Calculated properties

| Formula | Symmetry | Case | Theory | Result | measured |
|---|---|---|---|---|---|
| tantalum vanadium carbide TaVC2 | P4/mmm, No. 123 | - | SevenNet-0 (machine-learned potential) | frequency of the lowest Γ-point optical mode (negative values denote imaginary frequencies) 125.8 1/cm | - |
| La2O3 (lanthana) | P6/mmm, No. 191 | - | PBEsol | frequency of the lowest Γ-point optical mode (negative values denote imaginary frequencies) 73.91 1/cm; mean electronic dielectric constant ε∞ 3.725; static refractive index n(0) averaged over directions 1.930 | La2O3 (P-3m1): electronic permittivity 4 (refractive index squared), refractive index 2.03 (at 589 nm, only one index listed) |
| TiCoBi intermetallic | F-43m, No. 216 | constrained to the ZrCoBi lattice | PBEsol | frequency of the lowest Γ-point optical mode (negative values denote imaginary frequencies) 175.9 1/cm | - |
| Cs2ClBr | P4/mmm, No. 123 | (001) biaxial strain, ε = +1.2% | PET-OMAD-S (machine-learned potential) | frequency of the lowest Γ-point optical mode (negative values denote imaginary frequencies) 34.54 1/cm | - |